Computed values

The initial uptake of tricarbonyl(trimethylenemethane)ruthenium with no inhibitor on model Mo native-oxide surface (amorphous MoO3, 4.1 OH sites/nm²) with respect to amorphous SiO2 (4.1 OH sites/nm²) (precursor at 10 Pa) was studied in transition-state theory on HSE06-D3(BJ)//r2SCAN+rVV10 (no better than guessing on published processes) (remark: r2SCAN+rVV10 missed its lab check on sticking probabilities; first steps on ideal surfaces, not a film's selectivity; one patch of a glass that a learned potential made; the limits are for a further step that takes 1 s or no time; the reference surface relaxed to a lower form; the slab has a lower form; this approach missed its lab check on selectivity; uptake on oxidised Mo may be too low), where its log₁₀ of uptake rate on oxidized Mo over SiO2 (lower limit, 250 °C) equals 1.4, its log₁₀ of uptake rate on oxidized Mo over SiO2 (lower limit, 350 °C) equals -0.6, its upper limit of the common logarithm of the ratio of the uptake rate on oxidized molybdenum to that on SiO2 at 250 °C equals 3.7 and its upper limit of the common logarithm of the ratio of the uptake rate on oxidized molybdenum to that on SiO2 at 350 °C equals 6.1.